Computed values

ωB97X-D3(BJ) gives the activated complex in the gas-phase protolytic reaction between WBr4I and HI that yields WBr3I2 and HBr (doublet path) a W-Br distance (breaking bond) of 2.65 Å, a W-Br Mayer bond order (breaking bond) of 0.65, a H-I distance (breaking bond) of 1.85 Å, a H-I Mayer bond order (breaking bond) of 0.52, a W-I distance (forming bond) of 2.85 Å and a W-I Mayer bond order (forming bond) of 0.65.
ωB97X-V gives the transition structure for gas-phase ligand exchange, WBr5 + SiH3N(CH3)2 → W(N(CH3)2)Br4 + SiH3Br (doublet path) a W-Br distance (breaking bond) of 2.66 Å, a W-Br Mayer bond order (breaking bond) of 0.59, a Si-N distance (breaking bond) of 2.11 Å, a Si-N Mayer bond order (breaking bond) of 0.54, a W-N distance (forming bond) of 2.17 Å and a W-N Mayer bond order (forming bond) of 0.64.